Calculated properties

crystal  space group  case  functional  remark  result
AlN (wurtzite, overall cation-site occupancy: Mg 12.5%, Hf 12.5%, dopants only in every other basal plane)  -  Al36Mg6Hf6N48 supercell, zero stress, monodomain  r2SCAN+rVV10  -  electronic (clamped-ion) part of the piezoelectric coefficient e33 -0.48 C/m2; e33 − e33^(0), with e33^(0) the clamped-ion term 2.24 C/m2; clamped-ion C33 418 GPa
hydroxylated α-cristobalite SiO2(101) with 4.9 single silanols per nm²  -  etch step (*O)3Si(OH) + HF(g) → (*O)3SiF + H2O(g) (HF replacing OH, with a neighbouring group of the surface as the proton's relay), 1.63 nm² supercell  r2SCAN+rVV10  -  ZPE correction to E_a (from the adsorbed state) 0.00 eV; ZPE correction to the transition-state energy (vs. separated reactants) 0.10 eV; ΔZPE_ads (before reaction) 0.1 eV; ZPVE correction to ΔE_rxn (separated products relative to separated reactants) 0.00 eV
free-standing (011) slab of nonpolar orthorhombic (Pbcn) ZrO2 with 3 cation layers  -  hkl relative to a 5.0 Å × 5.6 Å × 5.2 Å cell, unpassivated  PBEsol on r2SCAN+rVV10 geometries  not checked against measurements; the Pbcn crystal isn't quite a minimum; the film left that phase as it relaxed, and what it became depends on the search  slab energy in excess of the bulk crystal divided by the total area of both surfaces 1.289 J/m2; energy with respect to the bulk monoclinic (P21/c) phase 1189.8 meV per cation; vacuum-level difference ΔE_vac between the two sides (absolute value) 0.00 eV
an extra Al atom in amorphous LaAlO3  -  charge +3, Fermi level at mid-gap, mean over cells' lowest sites  PBEsol on r2SCAN geometries  not checked against measurements; a learned potential made the glass  formation energy in the Al-rich limit (bulk Al reference) -2.91 eV; solution energy relative to an isolated Al atom -6.72 eV
InGaZnO4  P2/m  substitutional Pt on the Ga site, Ga and Zn ordered in rows, charge +2, spin 1/2, about C1 symmetry, nucleus: O with 1 Pt at 1.91 Å, 1 Ga at 1.93 Å and 1 Zn at 2.11 Å, 1.91 Å from the atom with the most spin  r2SCAN on HSE06 geometries  in a test radical the isotropic part was over 25% off the all-electron value  ¹⁷O isotropic hyperfine coupling constant -38.5 MHz; anisotropic part b of the ¹⁷O hyperfine interaction (A∥ = a_iso + 2b) -20.3 MHz
polar orthorhombic Hf0.5Zr0.5O2 whose cation sites are 6.25% La and 3.12% Ce, with 1.56% of the O sites vacant to compensate  -  fully relaxed, single Zr15Hf14La2CeO63 SQS  LDA  not checked against measurements  Hill-averaged bulk modulus 218 GPa; modulus of rigidity (Hill average) 99 GPa
amorphous phase of In-Ga-Zn-O with 3:1:2 cation stoichiometry  -  In atom (bonded to 6 O; to 5 O without the defect; 2.76 Å from the defect) at interstitial H (charge -1; as a hydroxyl; nearest metals Zn at 2.3 Å, Zn at 2.5 Å, In at 2.8 Å, In at 2.8 Å and Zn at 2.9 Å)  LAK on r2SCAN geometries  such values missed their lab check, which had only other elements; a learned potential made the glass; it may ionize in a larger cell; metals trap two of the electrons, and in HSE06 such forms are almost never as stable as charge +1  ¹¹⁵In quadrupole coupling C_Q (eQV_zz/h) -340 MHz
reaction of adsorbed Al(CH3)3I with adsorbed TiI3 to give adsorbed Al(CH3)2I and adsorbed Ti(CH3)I3 on Al-terminated γ-TiAl(110)  -  -  harmonic transition-state theory on r2SCAN+rVV10//rev-vdW-DF2  the same calculation in rev-vdW-DF2 missed its lab check on barriers; the saddle is only one stage's, and another may be higher; a lower minimum lies just before the saddle; DFT didn't follow the whole path; the slab's lower magnetic state isn't used; a reactant or product has no intact minimum  base-10 logarithm of the per-site forward rate constant in s⁻¹ at 200 °C and unit coverages 10.5; base-10 logarithm of the per-site forward rate constant in s⁻¹ at 300 °C and unit coverages 10.8; base-10 logarithm of the per-site forward rate constant in s⁻¹ at 400 °C and unit coverages 10.9